{"formula": "PdPt3Se8", "sg": "R-3m, No. 166", "xc": "rVV10", "remark": "without LO-TO splitting", "highest phonon wavenumber at q = 0 (without LO–TO splitting) [cm^-1]": 220}
{"formula": "Al8Cu2Co", "sg": "C2/m, No. 12", "xc": "SevenNet-l3i5 (machine-learned potential)", "remark": "without LO-TO splitting", "highest phonon wavenumber at q = 0 (without LO–TO splitting) [cm^-1]": 402}